Calculations on the (010) surface of HfO4Sn in #65 (6.9 Å thick layer) with DFT-PBE yield a mean distance to the nearest neighbour of 2.006 Å, a distance between the film's outermost nuclei of 6.486 Å and a shortest distance between two atoms of 1.939 Å.
Calculations on the (100) surface of Na3AsSe4 in P-421c (18.6 Å film) with DFT-PBE yield a mean distance to the nearest neighbour of 2.601 Å, a distance between the film's outermost nuclei of 17.90 Å and a shortest distance between two atoms of 2.335 Å.
Calculations on the (001) surface of MoPt2 in Immm (4.1 Å film) with DFT-PBEsol yield a mean distance to the nearest neighbour of 2.712 Å, a distance between the film's outermost nuclei of 2.696 Å and a shortest distance between two atoms of 2.696 Å.
Calculations on the (100) surface of GaMn2Si in #31 (5.8 Å thick layer) with DFT-PBE yield a mean distance to the nearest neighbour of 2.446 Å, a distance between the film's outermost nuclei of 4.658 Å and a shortest distance between two atoms of 2.346 Å.
Calculations on the (110) surface of vacancy-ordered double perovskite cesium hexabromoplatinate(IV) (15.0 Å thick layer) with DFT (r2SCAN) yield a mean distance to the nearest neighbour of 2.771 Å, a distance between the film's outermost nuclei of 14.88 Å and a shortest distance between two atoms of 2.480 Å.
Calculations on the (001) surface of CoNi2Si6 in #71 (22.6 Å thick layer) with DFT-PBEsol yield a mean distance to the nearest neighbour of 2.297 Å, a distance between the film's outermost nuclei of 20.81 Å and a shortest distance between two atoms of 2.245 Å.
Calculations on the (11-20) surface of HfMoN2 in #187 (7.2 Å thick layer) with DFT-PBEsol yield a mean distance to the nearest neighbour of 2.058 Å, a distance between the film's outermost nuclei of 6.093 Å and a shortest distance between two atoms of 1.994 Å.
Calculations on the (010) surface of AgAl3 in #12 (4.4 Å thick layer) with DFT-PBE yield a mean distance to the nearest neighbour of 2.772 Å, a distance between the film's outermost nuclei of 2.963 Å and a shortest distance between two atoms of 2.752 Å.
Calculations on the (11-20) surface of CHfMoN in #156 (9.0 Å thick layer) with DFT-PBE yield a mean distance to the nearest neighbour of 2.120 Å, a distance between the film's outermost nuclei of 7.664 Å and a shortest distance between two atoms of 1.991 Å.
With DFT-PBEsol, we obtain for the (100) surface of CaO6SrTi2 in #121 (10.8 Å thick layer) a mean distance to the nearest neighbour of 1.977 Å, a distance between the film's outermost nuclei of 10.05 Å and a shortest distance between two atoms of 1.764 Å.
With DFT-PBEsol, we obtain for the (11-20) surface of CdHgSeTe in #160 (4.5 Å thick layer) a mean distance to the nearest neighbour of 2.626 Å, a distance between the film's outermost nuclei of 2.953 Å and a shortest distance between two atoms of 2.579 Å.
Calculations on a thin (111)-oriented layer of Ni3Pt (approx. thickness 8 Å, Fe instead of the outermost Pt) with DFT-PBE yield a mean distance to the nearest neighbour of 2.498 Å, a height between the outermost atoms of 6.176 Å and a distance from a replaced site to the nearest atom of the rest of the film of 2.484 Å.
With DFT-PBEsol, we obtain for the (101) surface of bismuth oxyselenide in #139 (11.1 Å thick layer) a mean distance to the nearest neighbour of 2.354 Å, a distance between the film's outermost nuclei of 9.614 Å and a shortest distance between two atoms of 2.158 Å.
With DFT-PBEsol, we obtain for the (11-20) surface of CdPbTe2 in #166 (8.8 Å thick layer) a mean distance to the nearest neighbour of 2.863 Å, a distance between the film's outermost nuclei of 7.417 Å and a shortest distance between two atoms of 2.793 Å.
Calculations on a two-dimensional crystal of Sb2SeTe2 in #166 (layer number N = 1) with PBE+D3(BJ) yield a mean distance to the nearest neighbour of 2.947 Å, a height between the outermost atoms of 7.285 Å and a lattice constant a of 4.158 Å.
Calculations on the (100) surface of CdTi in #129 (5.7 Å thick layer) with DFT-PBEsol yield a mean distance to the nearest neighbour of 2.745 Å, a distance between the film's outermost nuclei of 4.265 Å and a shortest distance between two atoms of 2.626 Å.
Calculations on the (010) surface of GeSnTe2 in #8 (8.6 Å thick layer) with DFT-PBEsol yield a mean distance to the nearest neighbour of 2.821 Å, a distance between the film's outermost nuclei of 6.649 Å and a shortest distance between two atoms of 2.766 Å.
With DFT (LDA), we obtain for the (100) surface of tantalum monoarsenide in #109 (3.4 Å thick layer) a mean distance to the nearest neighbour of 2.496 Å, a distance between the film's outermost nuclei of 4.867 Å and a shortest distance between two atoms of 2.456 Å.
Calculations on the (11-20) surface of PtTe2 in P-3m1 (4.1 Å film) with DFT (LDA) yield a mean distance to the nearest neighbour of 2.522 Å, a distance between the film's outermost nuclei of 1.833 Å and a shortest distance between two atoms of 2.522 Å.
Calculations on a sheet of BiSbSe2Te in R3m (3 layers) with PBE+D3(BJ) yield a mean distance to the nearest neighbour of 2.940 Å, a height between the outermost atoms of 26.36 Å and a mean spacing of the layers of 9.654 Å.
With DFT-PBEsol, we obtain for the (001) surface of alpha-tungsten silicide (11.7 Å thick layer) a mean distance to the nearest neighbour of 2.561 Å, a distance between the film's outermost nuclei of 10.29 Å and a shortest distance between two atoms of 2.532 Å.
With r2SCAN+D3(BJ), we obtain for a two-dimensional crystal of Ga6Se5Te in #8 (layer number N = 1) a mean distance to the nearest neighbour of 2.459 Å, a height between the outermost atoms of 4.976 Å, a lattice constant a of 3.815 Å and a lattice constant b of 19.73 Å.
With DFT-PBEsol, we obtain for the (11-20) surface of PbSSeSn in #156 (4.1 Å thick layer) a mean distance to the nearest neighbour of 2.679 Å, a distance between the film's outermost nuclei of 1.887 Å and a shortest distance between two atoms of 2.664 Å.
With DFT-PBE, we obtain for the (010) surface of AgAl3TaTi in #38 (6.0 Å thick layer) a mean distance to the nearest neighbour of 2.768 Å, a distance between the film's outermost nuclei of 4.211 Å and a shortest distance between two atoms of 2.677 Å.